Simulation summary

niobium pentachloride [No. 12], temperature: 300, bands: hse06, doping: 19 by Boltzmann transport at a constant relaxation time (r2SCAN's bands fitted to HSE06's, with spin-orbit coupling) -> Seebeck coefficient with 10¹⁹ holes per cm³ at 300 K from the bands alone 504 μV/K, conductivity mass with 10¹⁹ holes per cm³ at 300 K 3.81 mₑ, complexity factor with 10¹⁹ holes per cm³ at 300 K 1.5, peak power factor with holes at 300 K for 10 fs 10.1 μW/(cm K²), peak power factor with holes at 300 K for 10 fs along the best axis 16.3 μW/(cm K²), ratio of the best axis's peak power factor with holes at 300 K to the worst axis's at that doping 19.8